DFT results

[PBEsol] MgV2S6 (C2/m), +3% biaxial strain in the (001) plane, other dimensions held (remark: without LO-TO splitting): top optical phonon = 529 cm⁻¹